DFT results

* Dy2Ni2Al (Immm): DFT (r2SCAN) real part of the relative permittivity at 633 nm -1.5, imaginary part of the dielectric constant at a wavelength of 633 nm 19
* Ir3 Zr5 (P6_3/mcm, No. 193): DFT (r2SCAN) real part of the relative permittivity at 633 nm -1.2, imaginary part of the dielectric constant at a wavelength of 633 nm 27
* Ca1 In1 Pt2 Si1 (P4/nmm, No. 129): DFT (r2SCAN) real part of the relative permittivity at 633 nm -11, imaginary part of the dielectric constant at a wavelength of 633 nm 15
* Co1 Ni1 Pt2 (Pmmm, No. 47): DFT (r2SCAN) real part of the relative permittivity at 633 nm -11, imaginary part of the dielectric constant at a wavelength of 633 nm 28
* Ag8 Au1 Ca3 (R3m, No. 160): DFT (r2SCAN) real part of the relative permittivity at 633 nm -12, imaginary part of the dielectric constant at a wavelength of 633 nm 7.1
* BaAu2Al3 (C2/m): DFT (r2SCAN) real part of the relative permittivity at 633 nm -7.9, imaginary part of the dielectric constant at a wavelength of 633 nm 18
* Ac1 Ni1 Sn2 (Cmcm, No. 63): DFT (r2SCAN) real part of the relative permittivity at 633 nm 3.0, imaginary part of the dielectric constant at a wavelength of 633 nm 18
* Al1 Au4 Ga2 La1 (R-3m, No. 166): DFT (r2SCAN) real part of the relative permittivity at 633 nm -9.1, imaginary part of the dielectric constant at a wavelength of 633 nm 20
* Ca4 La2 O2 Sb3 (I4/mmm, No. 139): r2SCAN+rVV10 real part of the relative permittivity at 633 nm 10, imaginary part of the dielectric constant at a wavelength of 633 nm 2.5
* Ga1 Ru2 Sc4 Zn1 (R-3m, No. 166): DFT (r2SCAN) real part of the relative permittivity at 633 nm 6.5, imaginary part of the dielectric constant at a wavelength of 633 nm 12
* CuAu (Pm-3m): DFT (r2SCAN) real part of the relative permittivity at 633 nm -12, imaginary part of the dielectric constant at a wavelength of 633 nm 6.2
* In2 Ir2 Rh1 Y3 Zn1 (Amm2, No. 38): DFT (r2SCAN) real part of the relative permittivity at 633 nm -1.8, imaginary part of the dielectric constant at a wavelength of 633 nm 16